First-principles data

crystal	space group	functional	result
defect chalcopyrite manganese gallium selenide	-	PBEsol	net magnetic moment μ 0.71 μB/atom
CrOF2	C2/c	r2SCAN	highest spin magnetic moment among all atomic sites 2.221 Bohr magnetons